DFT results

Calculations on rhombohedral ZrSiC2 (R3m) (+1.5% biaxial strain in the (0001) plane) with PET-OMat-S (machine-learned potential) yield a lowest ω_opt(Γ) (< 0 if imaginary) of 142.4 cm^-1. With GGA-PBE, we obtain for orthorhombic NiCo5Fe6 (Pmmm) a net magnetic moment μ of 2.14 μB/atom. With HSE06@PBE, we obtain for trigonal ordered In0.5Ga0.25Al0.25N (P3m1) (+0.5% biaxial strain in the (0001) plane) a computed band gap of 1.52 eV. Calculations on TiNbSi4 (Amm2) with TPSS (remark: doubtful: it includes the strain energy of another functional's geometry) yield a formation energy from the elements of -0.54 eV/atom. Calculations on trigonal In4Ag3Au (P3m1) (+2.4% uniaxial strain along [0001]) with GGA-PBEsol yield an avg. transverse strain εT of -1.119 %. With GGA-PBE, we obtain for InAlPSb (Pmm2) a lowest ω_opt(Γ) (< 0 if imaginary) of 65.37 cm^-1. Calculations on Mn3O4 (Fd-3m) (at 8 GPa) with GGA-PBEsol (remark: doubtful) yield an average DOS within approximately ±0.4 eV of the Fermi level of 0.658 states/eV per atom and a near-EF spin polarization of 38.47 %. Calculations on monoclinic CoMnSi2O6 (C2/c) with PBE+U yield a formation energy from the elements of -2.62 eV/atom.